DFT results

crystal & space group & case & theory & remark & result \\
\hline
VW2N3 & P-6m2 & - & r²SCAN & - & DOS within ~0.4 eV of E$_{F}$ 0.465 states/eV per atom \\
lonsdaleite (C) & P63/mmc & (0001) surface, 6.2 Å film, hydrogen-capped & GGA-PBE & - & ionisation energy 3.54 eV \\
WMo(001) surface & Imma, #74 & 4.5 Å thin film & GGA-PBEsol & - & computed band-gap energy 0.00 eV \\
ZnZr$_{2}$(101) surface & I4/mmm, #139 & 6.3 Å thin film & PET-OMat-S (machine-learned potential) & - & surface energy γ 1.61 J/m^2 \\
CrCl$_{3}$ (chromic chloride) & - & sheet & revPBE & - & maximum local spin moment 2.740 μ_B \\
GeSi3 & P-4m2 & neutral Si vacancy (next to 4 Si), 64-atom cell, Si-rich & PET-OMat-S (machine-learned potential) & - & formation energy 3.37 eV \\
hexagonal La2O3 & P-3m1 & (001) surface, 12.1 Å film & GGA-PBEsol & - & average nearest-neighbor distance ⟨d$_{NN}$⟩ 2.413 Å; z$_{max}$ − z$_{min}$ of the slab's atomic positions 10.22 Å; closest atom–atom distance 2.336 Å \\
Hf$_{2}$Ta$_{3}$C$_{5}$ & Immm, #71 & - & GGA-PBEsol & - & unit-cell parameter a 3.182 Å; length of lattice vector b 4.503 Å; lattice parameter c 15.91 Å; density 13.98 g/cm³; average nearest-neighbor distance ⟨d$_{NN}$⟩ 2.232 Å; closest atom–atom distance 2.220 Å \\
Li2AuSn & F-43m & (110) surface, 4.6 Å film & GGA-PBEsol & - & surface energy γ 0.73 J/m^2 \\
Li$_{2}$AuGe & F$\bar{4}$3m, #216 & neutral Vac$_{Li}$ defect (next to 4 Ge and 4 Li), 32-atom simulation cell & LAK & - & DOS within ~0.4 eV of E$_{F}$ 0.253 states/eV per atom \\
3R-gallium monoselenide & - & sheet, 4-layer-thick film & PET-OMAD-S+D3(BJ) (machine-learned potential) & - & cleaving energy 0.51 J/m^2 \\
W$_{2}$S$_{3}$Se & P3m1, #156 & P$_{S}$ defect (site 1 of 3), dopant: P, 16.7% & r²SCAN & doubtful: the moment doesn't fit the electron count, so bands are partly filled on this k-mesh & net spin magnetic moment per cell 0.610 μ_B; maximum local spin moment 0.275 μ_B \\